Compound, Case, Method, Hirshfeld charge on the Ni atom [e], Hirshfeld charge on the lone H on the central Ni [e], Hirshfeld charge on the 1-dimethylamino-2-methyl-2-propoxo ligand [e], Hirshfeld spin population on the Ni atom, Hirshfeld spin population on the lone H on the central Ni, Hirshfeld spin population on the 1-dimethylamino-2-methyl-2-propoxo ligand
gaseous NiH(dmamp), name: (1-dimethylamino-2-methyl-2-propoxo)hydridonickel, ωB97X-D3(BJ), 0.25, -0.19, -0.06, 1.70, 0.04, 0.26